| Compound | Functional | Remark | Result |
|---|---|---|---|
| P-3m1 BaMg2P2(0001) on C2/c Nb2O5(100) | r2SCAN+rVV10 with HSE06 band edges | - | E_v(BaMg2P2) - E_v(Nb2O5) 3.32 eV; E_c(BaMg2P2) - E_c(Nb2O5) 0.972 eV |
| GaSb/AlxGa1−xSb (x = 0.1875) interface grown on Al0.1875Ga0.8125Sb(110) | HSE06 + SOC | - | E_c(Al0.1875Ga0.8125Sb) - E_c(GaSb) 0.129 eV; E_v(GaSb) - E_v(Al0.1875Ga0.8125Sb) 0.0937 eV; calculated bandgap of GaSb 0.562 eV; calculated bandgap of Al0.1875Ga0.8125Sb 0.785 eV |
| P42/mnm TiO2(110) on Fmmm Cs2P3(001), fit 3 | r2SCAN+rVV10 | - | ideal work of separation (W_sep) 0.444 J/m2; minimum interfacial distance 3.00 angstrom; interface dipole (ID) 3.70 eV |
| Cu (100) grown on GdAlO3 (100) | r2SCAN+rVV10 | this method failed a lab check: work of separation | ideal work of separation (W_sep) 1.31 J/m2 |